At the r²SCAN+rVV10//rev-vdW-DF2 level, the reaction Al(CH3)2* + MoCl5* → Al(CH3)2Cl* + MoCl4* on Mo(111) (remark: the same calculation in rev-vdW-DF2 missed its lab check; a lower minimum lies just before the saddle; no saddle was found on the path; further bonds break past the saddle; the top lies below the separated reactants or products) shows an energy of the proposed path's top above the separately adsorbed reactants of -0.16 eV.

At the rev-vdW-DF2 level, the reaction Hf(N(CH3)2)2* + H* → Hf(N(CH3)2)* + HN(CH3)2* on Si-terminated HfSi(210) (axes b < c < a) (remark: this method missed its lab check; a lower minimum lies just before the saddle; no saddle was found on the path) shows an energy of the proposed path's top above the separately adsorbed reactants of 1.21 eV.

At the r²SCAN+rVV10//rev-vdW-DF2 level, the reaction Ru(MeCp)* + O* → Ru(cyclo[C(CH2)CHCHCHCH])* + OH* on Ru(0001) (remark: the same calculation in rev-vdW-DF2 missed its lab check; no saddle was found on the path) shows an energy of the proposed path's top above the separately adsorbed reactants of 1.65 eV.

At the r²SCAN+rVV10//rev-vdW-DF2 level, the surface reaction AlI(ads) + H(ads) → Al(ads) + HI(ads) on Cu(111) (remark: the same calculation in rev-vdW-DF2 missed its lab check; no saddle, and the path may rise further; the top lies below the separated reactants or products) shows an energy of the proposed path's top above the separately adsorbed reactants of 2.00 eV.

At the optB88-vdW//rev-vdW-DF2 level, the reaction of adsorbed MoNI3 with adsorbed H to produce adsorbed MoNI2 and HI on the Mo/N-terminated (001) surface of β-Mo2N (remark: the same calculation in rev-vdW-DF2 missed its lab check; the program warned about an electronic state; the barrier may be far too high, as the path may not begin at the reactant's lowest pose; no saddle, and the path may rise further) shows an energy of the proposed path's top above the separately adsorbed reactants of 2.99 eV.

According to r²SCAN+rVV10//rev-vdW-DF2, TiCl2_ad + H_ad → TiCl_ad + HCl_ad on TiSi(210) (Si-terminated, b < c < a) (remark: the same calculation in rev-vdW-DF2 missed its lab check; a stray imaginary mode, so a lower structure may lie near; no saddle was found on the path) has an energy of the proposed path's top above the separately adsorbed reactants of 2.53 eV.

At the rev-vdW-DF2 level, IrCl(CO)3* + AlH3* → Ir(CO)3* + AlH3Cl* on Ir(111) (remark: this method missed its lab check; a bond is so stretched that an adsorbate may be little more than its pieces; the barrier may be far too high, as the path may not begin at the reactant's lowest pose; no saddle, as the path falls straight to the products) shows an energy of the proposed path's top above the separately adsorbed reactants of 0.65 eV.

According to rev-vdW-DF2, the ScI3* + H* → ScI2* + HI* step on the (111) surface of Al3Sc with mixed Al/Sc termination (remark: this method missed its lab check; no saddle, and the path may rise further; the top lies below the separated reactants or products) has an energy of the proposed path's top above the separately adsorbed reactants of 2.27 eV.